DFT results

PET-MAD-S 1.6 (machine-learned potential) gives a (112̄0)-oriented surface of rhombohedral ordered Ga₀.₅Al₀.₅As₀.₅Sb₀.₅ (space group R3m, No. 160) (8.4 Å slab) a surface energy of 0.65 J/m².
ADP (force field) predicts that a (112̄0)-oriented surface of rhombohedral Ta-Cu compound TaCu (space group R3̄m, No. 166) (8.3 Å slab) has a surface energy of 2.21 J/m².
In the lab, Ni (Fm-3m) shows a mean surface energy of 1.81 J/m² (solid at melting point). PBEsol gives a (0001)-oriented surface of hcp Ni (12.3 Å slab) (remark: doubtful: it includes the strain energy of another functional's geometry) a surface energy of 2.22 J/m².
PET-OMAD-S (machine-learned potential) predicts that the (10-10) surface of Zr2CAl MAX phase (space group P63/mmc) (5.7 Å film) has a surface energy of 2.06 J/m².
PBE gives the (100) surface of LaIrGe3 (space group I4mm) (4.5 Å film) a surface energy of 0.98 J/m².
r2SCAN predicts that the (001) surface of Hf3Co2Ge3 (space group Cmcm) (19.7 Å film) (remark: doubtful: it includes the strain energy of another functional's geometry) has a surface energy of 1.77 J/m².
PET-OMat-S (machine-learned potential) gives a (112̄0)-oriented surface of WC-type NV (6.8 Å slab) a surface energy of 3.11 J/m².
PBE gives a (112̄0)-oriented surface of rhombohedral AlAsBSb (space group R3m, No. 160) (3.9 Å slab) a surface energy of 0.57 J/m².
PBE predicts that the (100) surface of HfCoNiSi2 (space group I-4m2) (5.5 Å film) has a surface energy of 2.49 J/m².
PBEsol gives a (100)-oriented surface of orthorhombic CGe₂Si₂Sn (space group Imm2, No. 44) (3.8 Å slab) (remark: doubtful: it includes the strain energy of another functional's geometry) a surface energy of 0.96 J/m².
PBEsol gives a (112̄0)-oriented surface of rhombohedral ordered InP₀.₆As₀.₄ (space group R3m, No. 160) (6.3 Å slab) a surface energy of 0.66 J/m².
PBE gives a (001)-oriented surface of rock-salt InTe (18.9 Å slab) a surface energy of 0.19 J/m².